DFT results

- VTa2NbC4 [Pmm2], -0.75% uniaxial strain parallel to [100]: DFT (r2SCAN) (remark: doubtful: the average over energy may be far from the value at the Fermi level itself, and can even change the other way) D(E) averaged from about 0.2 eV below to about 0.2 eV above E_F 0.400 states/eV per atom
- ZrPtS4 [P2/m], (100) in-plane biaxial strain of -1%: DFT (LDA) average volume per atom 18 A^3/atom
- Zn2SnGeO6 [R3]: rigid-ion Morse (force field) arithmetic mean of the Voigt and Reuss shear moduli 108.9 GPa, Hill-averaged Young's modulus 278.5 GPa, C11 362.2 GPa, C12 133.1 GPa, C13 133.7 GPa, C33 364.0 GPa
- MoGeO4 [Cmmm]: DFT (LDA) Debye temperature from elastic constants 679.6 K
- AuMnP [P-62m], on the lattice of CuMnP: DFT-PBEsol ⟨d_NN⟩ 2.210 Å, mean Au-site bond distance (CN = 4) 2.259 Å
- KBTe2 [Cm], under 5 GPa pressure: DFT-PBE D(E) averaged from about 0.2 eV below to about 0.2 eV above E_F 0.338 states/eV per atom, mean Fermi speed 5.176 10⁵ m/s
- Ga2AlBAs4 [Pm], +1.5% [100] uniaxial strain, lateral dimensions fixed: DFT-PBE m_e* 0.19 m₀
- BaAl2SnO6 [R32], at 3 GPa: DFT-PBE unit-cell parameter a 5.379 Å, c lattice constant 13.47 Å, mass density 5.994 g/cm^3, ⟨d_NN⟩ 2.011 Å, d_min(Sn–first shell) 2.072 Å, d_max from Sn to its first coordination shell 2.072 Å
- InGa2Al2P5 [Imm2]: DFT (LDA) m_e* 0.35 m₀
- PbHgBr4, atomically thin sheet: DFT-PBEsol ionization energy 6.7 eV
- SnZnO2 [P-4m2]: DFT-PBE D(E) averaged from about 0.2 eV below to about 0.2 eV above E_F 0.056 states/eV per atom
- Pb2ZrTiO6 (PZT 50/50) [P4/mmm], under 5 GPa pressure: DFT-PBE unit-cell parameter a 5.690 Å, c lattice constant 4.059 Å, mass density 8.208 g/cm^3, ⟨d_NN⟩ 2.153 Å